{"formula": "Ba6Ni2O9", "sg": "I4/m", "xc": "r2SCAN+U", "formation energy [eV/atom]": -2.35}
{"formula": "CoCrTe", "sg": "No. 216", "xc": "DFT-r2SCAN", "formation energy [eV/atom]": 0.04}
{"formula": "γ-iron orthosilicate", "xc": "r2SCAN+U", "formation energy [eV/atom]": -2.19, "experiment": "formation enthalpy -351.9 kcal/mol (spinel)"}
{"formula": "lithium hypophosphite", "sg": "No. 12", "xc": "r2SCAN+rVV10", "formation energy [eV/atom]": -1.49}
{"formula": "dicobalt carbide", "sg": "No. 136", "xc": "DFT-PBE", "formation energy [eV/atom]": 0.13, "experiment": "Co2C (Pnnm): formation enthalpy 16.8 kJ/mol (298 K)"}
{"formula": "TlBaCl5", "sg": "C2/c", "xc": "r2SCAN+rVV10", "formation energy [eV/atom]": -1.78}
{"formula": "BaBiNiRuO6", "sg": "No. 146", "xc": "DFT-r2SCAN", "formation energy [eV/atom]": -1.62}
{"formula": "Y2Fe9Si8", "sg": "No. 166", "xc": "DFT-r2SCAN", "formation energy [eV/atom]": -0.41}
{"formula": "MnOs", "sg": "No. 62", "xc": "DFT-r2SCAN", "formation energy [eV/atom]": -0.03}
{"formula": "K4PdSn4", "sg": "No. 86", "xc": "DFT-PBE", "formation energy [eV/atom]": -0.32}
{"formula": "NaNdTe2", "sg": "No. 227", "xc": "DFT-PBE", "formation energy [eV/atom]": -1.33}
{"formula": "SrMgTiO4", "sg": "No. 11", "xc": "DFT-r2SCAN", "formation energy [eV/atom]": -3.20}
{"formula": "MgBeSiC2", "sg": "No. 156", "xc": "HSEsol", "formation energy [eV/atom]": -0.14}
{"formula": "Li2HoSi2", "sg": "No. 139", "xc": "DFT-r2SCAN", "formation energy [eV/atom]": -0.51}
{"formula": "Li6Mn2O5", "sg": "No. 2", "xc": "DFT-r2SCAN", "formation energy [eV/atom]": -1.91}
{"formula": "divanadium hydride", "sg": "No. 72", "xc": "DFT-r2SCAN", "formation energy [eV/atom]": -0.17}
{"formula": "FeTiO3", "sg": "Cc", "xc": "r2SCAN+U+rVV10", "formation energy [eV/atom]": -2.58, "experiment": "FeTiO3 (ilmenite, R-3): formation enthalpy -1239 kJ/mol, or -2.5688 eV/atom (298 K)"}
{"formula": "Ca4La2SiTe5", "sg": "No. 164", "xc": "r2SCAN+rVV10", "formation energy [eV/atom]": -1.73}
{"formula": "Li2MgSiSe4", "sg": "No. 112", "xc": "r2SCAN+rVV10", "formation energy [eV/atom]": -1.12}
{"formula": "LiLuMgAs2", "sg": "P3m1", "xc": "DFT-r2SCAN", "formation energy [eV/atom]": -1.17}
{"formula": "CaHfO3", "sg": "R3c", "xc": "DFT-HSE06", "formation energy [eV/atom]": -3.45, "experiment": "CaHfO3 (Pnma): formation enthalpy -433 kcal/mol (298 K)"}
{"formula": "Ti2Ta3Pt3", "sg": "No. 193", "xc": "DFT-r2SCAN", "formation energy [eV/atom]": -0.59}
{"formula": "RbLi2BaH5", "sg": "No. 123", "xc": "DFT-PBE", "formation energy [eV/atom]": -0.38}
{"formula": "La3Au3Bi4", "sg": "No. 220", "xc": "DFT-PBE", "formation energy [eV/atom]": -0.83}